{"compound": "inward diffusion of N at the Si-terminated ZrSi2(021) surface", "system": "axes c < a < b, 1.6 N atoms/nm², from its most stable site on the surface to that up to 2.58 Å deep", "method": "r2SCAN+rVV10 on rescaled rev-vdW-DF2 geometries", "remark": "not checked against measurements", "zero-point-exclusive overall barrier height [eV]": 1.62}
{"compound": "gas-phase ion-pair formation e⁻ + MeSH → CH2SH⁺ + H⁻ + e⁻", "system": "parent molecule: methanethiol", "method": "r2SCAN-D4//ωB97X-D3(BJ)", "remark": "not checked against measurements", "thermochemical threshold Eth(0 K) [eV]": 10.85}
{"compound": "an isolated pair of neutral Mg and Fe atoms", "system": "lowest electronic state found, classical scattering by the repulsive part of the potential, by centre-of-mass energy", "method": "scalar-relativistic ωB97M-V", "remark": "not checked against measurements", "momentum transfer cross-section σmt at a collision energy of 100 eV [Å²]": 2.86, "momentum transfer cross-section σmt at a collision energy of 300 eV [Å²]": 1.63, "momentum transfer cross-section σmt at a collision energy of 1000 eV [Å²]": 0.751, "momentum transfer cross-section σmt at a collision energy of 3000 eV [Å²]": 0.345}
{"compound": "amorphous phase of MgSiO3", "system": "reaction Si-O + NH3 → Si-NH2 + H-O of one molecule with one Si-O bond, at one 1.61 Å bond picked as typical, with the attacked Si bonded to 4 O, and the leaving O to 1 Si and 3 Mg at angles of 82°, 99° and 113° to the bond", "method": "rev-vdW-DF2 on r2SCAN+rVV10 geometries", "remark": "barely checked against measurements; a learned potential made the glass; other bonds change too; probably about 0.2 eV too low, to judge by coupled cluster on molecules; the search is unsure in glasses with a metal; includes the molecule's move from another atom, where it may react more easily; the attacked bond doesn't fully break", "E_act with respect to the molecule's most favorable state next to the bond [eV]": 1.41}
{"compound": "amorphous SiO2 with 4.1 OH per nm²", "system": "band of the bend of OH bonded to Si (mixed with the motion of the slab's own bonds; Si-O stretch of OH bonded to Si; the 2nd highest in wavenumber of 3 such; one mode per cell) at the reacting site after the step O-H* + SiMe3Cl → O-SiMe3* + HCl, 1.5 nm² cell", "method": "PBEsol", "remark": "such values missed their lab check in r2SCAN+rVV10; one small patch, and a learned potential made the glass; the product may have lower forms", "harmonic normal-mode frequency [cm^-1]": 1059}
{"compound": "•O=Hf2 center near the interface of a-HfO2 with single-layer MoS2", "system": "1.2 Å into the amorphous HfO2 from interface 1, Fermi level at the VBM of monolayer MoS2, against H2 molecules", "method": "HISS", "remark": "one site in one model; not checked against measurements", "formation energy in charge state +1, referenced to the H-passivated site [eV]": 2.45, "formation energy in charge state 0, referenced to the H-passivated site [eV]": 3.05, "formation energy in charge state -1, referenced to the H-passivated site [eV]": 3.24}
{"compound": "amorphous 1:2:1 indium-gallium-zinc oxide", "system": "O atom (bonded to 1 In and 2 Ga at 1.88 to 2.11 Å), defect-free, quenched sample 2", "method": "r2SCAN with semicore states", "remark": "such values missed their lab check; a learned potential made the glass", "oxygen-17 quadrupolar coupling C_Q [MHz]": 4.26}
{"compound": "melt-quenched amorphous InGaZnO4 (quench rate 270 K/ps)", "system": "O atom (bonded to 2 In, 1 Ga and 1 Zn; to 1 In, 1 Ga and 1 Zn without the defect; 3.67 Å from the defect) at an O vacancy holding one H (charge -1; as H on metal; the missing O was bonded to 1 In and 3 Zn; nearest metals In at 1.6 Å, In at 1.8 Å, Zn at 2.0 Å, Zn at 3.6 Å and In at 3.9 Å)", "method": "r²SCAN", "remark": "such values missed their lab check; a learned potential made the glass; metals trap two of the electrons, and in HSE06 such forms are almost never as stable as charge +1; includes a lasting rearrangement of the glass", "oxygen-17 quadrupolar coupling C_Q [MHz]": 4.10, "η (EFG)": 0.24}
{"compound": "hydroxylated MgO(111), with 13.1 bridging OH per nm²", "system": "band of the antisymmetric Si-C stretch of CH3 bonded to Si (mixed with the rock of CH3 bonded to Si; one mode per cell) at the reacting site after the step O-H* + SiMe3(NMe2) → O-SiMe3* + HNMe2, 0.9 nm² cell", "method": "rev-vdW-DF2", "remark": "such values missed their lab check in r2SCAN+rVV10; the product may have lower forms", "harmonic normal-mode frequency [cm^-1]": 634}
{"compound": "cleavage of hydrogen from surface-bound CH3CH(CH3)NH2, with CH3CH(CH3)NH and H both staying adsorbed, on θ-CuAl2(001) terminated by aluminum", "method": "r2SCAN+rVV10//rev-vdW-DF2", "remark": "not checked against measurements", "ΔEr (each adsorbed species calculated separately) [eV]": -0.49}
{"compound": "In and La co-doped wurtzite AlN (8.33% and 8.33% of cation sites, respectively)", "system": "stress-free, one quasi-random Al40In4La4N48 cell, single domain", "method": "r2SCAN+rVV10", "remark": "not checked against measurements", "stiffness tensor element c11 [GPa]": 323, "stiffness tensor element c12 [GPa]": 135, "stiffness tensor element c13 [GPa]": 107, "stiffness tensor element c33 [GPa]": 324, "stiffness tensor element c44 [GPa]": 88}
{"compound": "clean Rh(111)", "system": "Cl atom (bonded to 3 Rh of the surface) of reacted AlCl3 (split into AlCl2 (on Rh) and Cl (on Rh)), coverage 1.01 per nm²", "method": "r2SCAN ΔSCF on r2SCAN+rVV10 geometries", "remark": "not checked against measurements; other products may be lower", "Cl 2p3/2 binding energy shift relative to Cl bonded to Al in gas-phase AlCl3 (work function of the adsorbate-free surface added) [eV]": -2.56, "Cl 2p3/2 initial-state shift vs. Al-bound Cl in AlCl3(g), adsorbate-free surface work function added [eV]": 1.20, "Cl 2p3/2 core-level shift minus its initial-state part, both relative to Cl bonded to Al in gas-phase AlCl3 and with the adsorbate-free surface work function added [eV]": -3.76}
{"compound": "LiNi2Sn", "space_group": "Fm-3m", "system": "r2SCAN structure", "method": "HSE06 + Boltzmann transport with a constant mean free path", "remark": "not checked against measurements; the lattice has imaginary phonons at 295 K in one or more functionals", "transverse ordinary magnetoresistance Δρ/ρ0 (three-axis mean, B × mean free path = 100 T·nm) [%]": 0.84, "transverse ordinary magnetoresistance Δρ/ρ0 (three-axis mean, B × mean free path = 1000 T·nm) [%]": 20, "ordinary (orbital) longitudinal magnetoresistance averaged over three axes at a field–mean-free-path product of 100 T nm [%]": 0.13, "ordinary (orbital) longitudinal magnetoresistance averaged over three axes at a field–mean-free-path product of 1000 T nm [%]": 4.0}
{"compound": "Si(100)-(2×1), with one H on each dimer atom", "system": "etch step (*Ge)(*Si)(*SiH)SiH + F2(g) → (*Ge)(*SiH)SiHF + *SiF (F2 breaking the Si-Si back bond; Ge in place of one of the site's Si neighbours), 1.18 nm² cell", "method": "rev-vdW-DF2//r2SCAN+rVV10", "remark": "not checked against measurements", "reaction energy ΔEr from the isolated reactants to the product [eV]": -6.63}
{"compound": "surface-bound AlH2(hfacac) on Ru(0001)", "system": "hfac: hexafluoroacetylacetonate", "method": "rev-vdW-DF2", "remark": "some starts fell apart, so it may be short-lived", "d_max(O-C) within the adsorbate [Å]": 1.42, "maximum C–C bond distance in the adsorbate [Å]": 1.52, "d_max(C-F) within the adsorbate [Å]": 1.38}
{"compound": "monoclinic (P21/c) Hf0.5Zr0.5O2 with La on 3.12% and Y on 3.12% of cation sites and compensating vacancies on 1.56% of O sites", "system": "stress-free, one quasi-random Hf15Zr15LaYO63 cell", "method": "LDA", "remark": "not checked against measurements", "relative energy with respect to the ferroelectric Pca2_1 phase [meV per formula unit]": -24.1}
{"compound": "RhSi", "space_group": "Pnma, no. 62", "system": "chlorine displaced off-center from the rhodium lattice site", "method": "RPBE + defect scattering theory", "remark": "not checked against measurements; only the initial slope, as a whole at.% may add far less; may not be converged with the cell's size; may depend on the cell's size", "Δρ0,avg/c in the dilute limit [μΩ cm per at.%]": 246}
{"compound": "heavily doped Si (Fd-3m) with Ga substituting for 1.56% of the host atoms (7.7×10²⁰ cm⁻³)", "system": "periodic array of neutral dopants, at the undoped r2SCAN lattice, no spin-orbit coupling", "method": "TASK on r2SCAN geometries", "remark": "the same calculation in HSE06 missed its lab check", "m_opt (pristine host, rigid-band model, equal hole density) [m_e]": 0.332, "unscreened plasma frequency ħω_p (rigid-band model of the undoped host, same hole density) [eV]": 1.79}
{"compound": "amorphous 1:1:2 indium-gallium-zinc oxide", "system": "O atom (bonded to 2 In and 1 Zn at 1.85 to 2.13 Å), defect-free, quenched sample 2", "method": "LAK on r2SCAN geometries", "remark": "such values missed their lab check; a learned potential made the glass", "oxygen-17 quadrupolar coupling C_Q [MHz]": 5.38}
{"compound": "aqueous complexation of the [In(HO2)2(H2O)5]⁺ cation by the HO2⁻ anion to produce [In(HO2)3(H2O)3] + 2 H2O", "system": "ligand, in any protonation state: peroxide", "method": "LC-ωPBE-D3(BJ)/SMD//B3LYP-D4 with no outer waters", "remark": "the same calculation in ωB97M-V/SMD missed its lab check; the method's mean absolute error on like measurements is 8.8 log units", "common logarithm of the equilibrium binding constant at 25 °C": 16.5}
{"compound": "gas-phase reaction Pb(NMe2)4 → Pb(NMe2)3 + NMe2", "method": "PBE0-D3(BJ)", "remark": "not checked against measurements", "enthalpy of bond dissociation at 298 K [kJ/mol]": 72.3, "entropy of reaction at 298 K and 1 bar [J/(mol K)]": 207}
{"compound": "OSG network (SiCOH) of composition Si27C18O45H54 with 1.5 silicon atoms per CH3 group", "system": "reaction Si-O + HF → Si-F + H-O of one molecule with one Si-O bond, at one 1.63 Å bond picked as typical, with the attacked Si bonded to 3 O and 1 C, and the leaving O to 2 Si at an angle of 145° to the bond", "method": "r2SCAN+rVV10", "remark": "this method missed its lab check on reaction energies; the glass is a bond-switching model", "overall reaction energy from the free gas molecule and guest-free glass to the product (negative if downhill) [eV]": -0.36}
{"compound": "isolated slab with 6 metal-atom layers built from bulk ferroelectric Pca21 HfO2 in the (001) orientation", "system": "polar axis c, 1×2 cell, with 2 × (OH⁻ added on the positive face and H⁺ added on the negative face), doped with 2 In for Hf and 1 O vacancy per 52 Å² cell, dopants in the outermost cation layer at the polarization's positive face", "method": "r2SCAN+rVV10", "remark": "not checked against measurements; includes a lasting rearrangement of the host; sensitive to the arrangement of H", "ΔE_vac(doped) − ΔE_vac(undoped) with ΔE_vac taken as positive minus negative polar face [eV]": 0.70}
{"compound": "a-Al2O3 on a-InGaZnO4", "system": "O atom (bonded to 3 Al at 1.77 to 2.00 Å; 2.2 Å from the defect's centre; 5.4 Å into the amorphous Al2O3 from the interface) at an O vacancy (charge +2; 5.1 Å into the amorphous Al2O3 from the interface) in a stack", "method": "HSE06", "remark": "one small model of the interface; includes a wider rearrangement of the stack", "ground-state O partial charge from intrinsic atomic orbitals [e]": -0.87}
{"compound": "ZrAl3-type Pd3Tl", "space_group": "I4/mmm", "system": "r2SCAN structure", "method": "r2SCAN + Boltzmann transport with a constant relaxation time", "remark": "this method missed its lab check on Hall coefficients for a constant mean free path", "ordinary RH (B ∥ a, B → 0, 295 K) [×10⁻¹⁰ m³/C]": 15.0, "low-field ordinary RH (295 K, H ∥ c) [×10⁻¹⁰ m³/C]": -3.07, "orientationally averaged weak-field ordinary Hall coefficient at 295 K [×10⁻¹⁰ m³/C]": 8.97}
{"compound": "ZrO2 + 3.12 at.% Ba (cation basis), orthorhombic Pbca, antipolar, with 1.56% of O sites empty to balance the dopant charge", "system": "stress-free, one quasi-random Zr31BaO63 cell", "method": "r2SCAN+rVV10", "remark": "not checked against measurements", "minimum pseudocubic lattice parameter [Å]": 5.034, "bpc (apc ≤ bpc ≤ cpc) [Å]": 5.116, "longest pseudocubic axis [Å]": 5.283}
{"compound": "tetragonal (P42/nmc) HfO2 with Ti on 6.25% of the cation sites", "system": "clamped to the polar phase's (111) plane at 0% biaxial strain, in its own lowest orientation, one quasi-random Hf30Ti2O64 cell", "method": "r²SCAN", "remark": "not checked against measurements; the tetragonal cell is distorted, and is tetragonal only on average", "orientationally averaged ε∞": 4.76}
{"compound": "isolated slab with 8 metal-atom layers built from bulk ferroelectric Pca21 HfO2 in the (001) orientation", "system": "polar axis c, bare, faces named by its polarization as cut", "method": "r2SCAN+rVV10", "remark": "not checked against measurements; the film left that phase as it relaxed, and what it became depends on the search", "surface excess energy per unit area relative to the parent crystal, averaged over both sides [J/m²]": 1.847, "excess energy over the monoclinic bulk crystal (space group P21/c) [meV per cation]": 422.3, "vacuum level on the side the polarization points toward minus that on the opposite side [eV]": 0.00}
{"compound": "Si32C16O48H32 model of organosilicate glass (SiCOH) in which one bridge in four is CH2", "system": "one HF molecule", "method": "PBE0-D3(BJ) on r2SCAN+rVV10 geometries", "remark": "not checked against measurements; the glass is a bond-switching model", "dissolution energy at the most favourable site (referenced to the free gas, negative for binding, 5-cell median) [eV]": -0.52}
{"compound": "YAG (Y3Al5O12)", "system": "substitutional arsenic on the yttrium site", "method": "HSE06", "nearest-neighbour As–O distance, charge state +2 [Å]": 1.87, "off-center distance of the As dopant, charge state +2 [Å]": 0.64, "nearest-neighbour As–O distance, charge state 0 [Å]": 1.91, "off-center distance of the As dopant, charge state 0 [Å]": 0.55}
{"compound": "polar orthorhombic (Pca21) ZrO2 with Y on 3.12% of the cation sites and F on 1.56% of the anion sites", "system": "stress-free, one quasi-random Zr31YO63F cell", "method": "r²SCAN", "remark": "not checked against measurements", "a-axis lattice constant [Å]": 5.294, "unit-cell edge b [Å]": 5.081, "cell parameter c [Å]": 5.110}
{"compound": "CoSi", "space_group": "P213, no. 198", "system": "vacancy-mediated Co self-diffusion jump, 2.7 Å jump with fractional vector 0.21, -0.29, 0.5", "method": "r2SCAN + a wind-force scattering model", "remark": "this method missed its lab check; the scattering model may not suit this case; may be far off, as the crystal has few carriers; its sign is often wrong in transition metals", "wind effective valence times resistivity, K, with the current parallel to the atomic jump (negative sign for a wind force along the electron flow) [μΩ cm]": -610}